* Ca15MnS16 in Im-3m: r²SCAN (remark: the magnetic order is undecided) largest site-resolved magnetic moment 4.52 Bohr magnetons, spontaneous magnetization 0.08 T, ferromagnetic stabilization energy relative to the lowest competing magnetic order 0.0 meV per magnetic atom